{"compound": "ScNbN2(20-21) surface", "space_group": "No. 194", "method": "r2SCAN", "surface energy [J/m²]": 2.5}
{"compound": "CaAg3HfTa3O12(10-14) surface", "space_group": "No. 161", "method": "r2SCAN", "surface energy [J/m²]": 1.2}